DFT results

PBE0-D3(BJ)/SMD//B3LYP-D4 gives the aqueous cleavage of the Si-N bond of SiH3-NHSiH3 (a cluster model of hydrogen-rich nitride or polysilazane) by water (3 further explicit waters, in pure water, associative path) (remark: this method missed its lab check; a structure keeps a stray imaginary mode) a Gibbs energy of the third transition state relative to the separated reactants (Si-N breaks and Si-O breaks, 25 °C) of 90.0 kJ/mol. ωB97M-V/SMD//B3LYP-D4 gives hydrolysis of Si(OSiH3)2Cl–OSiH3 (a cluster mimicking SiO2) at the Si–O bond promoted by H3PO4(aq) (3 further explicit waters, etchant at 1 mol/L, associative path) (remark: this method missed its lab check; in ωB97M-V/SMD it lies below a neighboring minimum, so is no barrier from that side) a G_rel of the 3rd TS (2 H transfers, T = 25 °C, separated reactants as reference) of 61.9 kJ mol⁻¹ and a Gibbs free energy of the fourth transition state (Si-O bond cleavage) relative to the separated reactants at 25 °C of 56.7 kJ mol⁻¹.